DFT results

PET-OMat-S (machine-learned potential) gives Hf3TeSSe4 (Cm) (remark: doubtful: it relaxed to a cell whose proportions differ from the given one's by over 8%) an energy of formation of -1.30 eV/atom.
HSE06@PBE predicts that a sheet of Sb2SSeI2 (+3% biaxial strain in its plane) (remark: doubtful: the step to a band edge, which was taken from another method's bands, may not hold here) has an ionization energy of 6.54 eV.